First-principles data

formula; symmetry; case; experiment; theory; ratio of coherences' conductivity κ_C to total lattice thermal conductivity at 300 K (Boltzmann equation, machine-learned force field) [%]; fractional four-phonon scattering rate Γ_4/Γ_tot of heat-carrying phonons at 300 K from the Boltzmann transport equation (BTE) using an ML interatomic potential [%]; phonon mean-free-path at a normalised accumulated thermal conductivity of 0.5 at 300 K (Peierls–Boltzmann equation, ML interatomic potential) [nm]; MLIP lattice thermal conductivity in the a direction at 300 K from the phonon BTE [W/m·K]; b-axis lattice thermal conductivity at 300 K (machine-learned interatomic potential, phonon BTE) [W/m·K]; κ_L along c at 300 K (MLIP-BTE) [W/m·K]
Ba5Hf2O15W2; P-3m1, no. 164; temperature: 300; -; Boltzmann equation in PET-MAD, on a structure that the potential relaxed and DFT didn't; 14.16; 5.6; 13.4; 3.92; 3.92; 2.07
RbInSb2As2; C2; temperature: 300; -; Boltzmann equation in PET-MAD, on a structure that the potential relaxed and DFT didn't; 2.79; 10.6; 24.5; 2.26; 1.21; 0.70
CdAs2O6 (cadmium metaarsenate); P-31m, no. 162; temperature: 300; -; Boltzmann equation in PET-MAD, on a structure that the potential relaxed and DFT didn't; 3.16; 5.9; 27.6; 14.50; 14.50; 7.19
Zn3Si2O7; P21; temperature: 300; -; Boltzmann equation in PET-MAD, on a structure that the potential relaxed and DFT didn't; 4.00; 9.0; 56.3; 6.34; 8.10; 5.43
C3CaK3N6Na; R-3m, no. 166; temperature: 300; -; Boltzmann equation in PET-MAD, on a structure that the potential relaxed and DFT didn't; 33.31; 27.2; 2.8; 1.26; 1.26; 1.15
rutile SnO2; P42/mnm; temperature: 300; thermal conductivity 55 W/(m K) (rutile, in the basal plane), thermal conductivity 51.4 W/(m K) (tetragonal, single crystal, along c, 298 K, laser flash); Boltzmann equation in PET-MAD, on a structure that the potential relaxed and DFT didn't; 0.00; 4.0; 67.4; 37.55; 37.55; 59.66
PtSeSn; P213, no. 198; temperature: 300; -; Boltzmann equation in PET-MAD, on a structure that the potential relaxed and DFT didn't; 0.84; 3.1; 111.1; 10.93; 10.93; 10.93
Bi2MgO6 (magnesium bismuthate); P321, no. 150; temperature: 300, grain: 50; -; Boltzmann equation in PET-MAD, on a structure that the potential relaxed and DFT didn't; 8.76; 3.4; 50.2; 3.83; 3.83; 3.79
La2Sn2O7 (lanthanum stannate); Fd-3m, no. 227; temperature: 300; -; Boltzmann equation in PET-MAD, on a structure that the potential relaxed and DFT didn't; 7.46; 7.1; 73.5; 6.14; 6.14; 6.14
YN (yttrium(III) nitride); P63/mmc, no. 194; temperature: 300; -; Boltzmann equation in PET-MAD, on a structure that the potential relaxed and DFT didn't; 3.36; 6.7; 7.7; 8.56; 8.56; 11.85
MgO2V; R-3m, no. 166; temperature: 300; -; Boltzmann equation in PET-OMat, on a structure that the potential relaxed and DFT didn't; 0.84; 12.9; 20.8; 25.39; 25.39; 19.41
Al2O4Sn; Ama2, no. 40; temperature: 300; -; Boltzmann equation in PET-MAD, on a structure that the potential relaxed and DFT didn't; 6.18; 10.4; 21.3; 4.40; 5.37; 5.19
CaSnB2O6; R-3; temperature: 300; -; Boltzmann equation in PET-MAD, on a structure that the potential relaxed and DFT didn't; 2.55; 4.4; 48.2; 12.33; 12.33; 7.83
KP3Si2; C2/c, no. 15; temperature: 300; -; Boltzmann equation in PET-MAD, on a structure that the potential relaxed and DFT didn't; 12.52; 8.1; 25.0; 4.06; 3.99; 0.95
In2O6W; P42/mnm, no. 136; temperature: 300; -; Boltzmann equation in PET-MAD, on a structure that the potential relaxed and DFT didn't; 4.46; 5.6; 34.3; 12.64; 12.64; 11.11
CuO4Pd3; Pmna, no. 53; temperature: 300; -; Boltzmann equation in PET-MAD, on a structure that the potential relaxed and DFT didn't; 0.93; 7.0; 110.6; 38.24; 30.71; 39.95